crystal  space group  functional  theoretical band gap Eg [eV]
SnRbTe2S  P-1, triclinic  HISS  1.75